formula & case & theory & remark & result \\
\hline
W vacancy near the interface of a-HfO2 on single-layer WSe2 & distance 3.2 Å from interface 1 into the WSe2 monolayer, site bonded to 6 Se atoms & HISS & one site in one model; one charge is only metastable; the defect moves or rebonds away from this site; not converged with the cell's size; the same calculation in HSE06 missed its lab check & thermodynamic charge transition level ε(+3/+2) relative to the valence band maximum of monolayer WSe2 -0.12 eV \\
Se vacancy with added 2 H near the interface of amorphous Al2O3 on monolayer WSe2 & d = 1.6 Å from interface 1 into ML WSe2 & TASK & one site in one model; one charge is only metastable; includes a wider rearrangement of the stack; the same calculation in HSE06 missed its lab check & thermodynamic charge transition level ε(-2/-3) relative to the valence band maximum of monolayer WSe2 2.12 eV \\